Crystal  Functional  Energy relative to the trigonal prismatic (2H) structure [meV/atom]
3R-tungsten disulfide  PBE+D3(BJ)  0.37